Calculated properties

At the r2SCAN meta-GGA level, ZrBeSi in P63/mmc shows a net spin moment of 0.00 μB/atom.

According to r2SCAN meta-GGA, Ni₃TiZr₅ in Fmmm, orthorhombic has an occupied Ni d-band width (central 80% of states) of 2.04 eV.

At the r2SCAN meta-GGA level, PRhS in P2₁3, cubic shows a density of 6.06 g/cm3 and a cohesive energy per atom of 4.78 eV/atom. In experiments on PRhS (pyrite type), the density is 6.14 g/cm³ (298 K, X-ray density).

According to r2SCAN+rVV10, Lu(OH)Se·H₂O in Pmm2, orthorhombic has a ΔE_f of -1.64 eV/atom.

At the r2SCANh level, Zn2Be3Se5 in C2 shows a net spin moment of 0.00 μB/atom.

According to r2SCAN meta-GGA, BaZn2SnSb in P4/nmm has a net spin moment of 0.00 μB/atom.

According to r2SCAN+rVV10, ClH₂Y in Cmcm, orthorhombic has a ΔE_f of -1.39 eV/atom.

According to HSE06 hybrid DFT, BaF₆OSc₂ in Amm2, orthorhombic has a computed minimum direct band gap of 6.87 eV.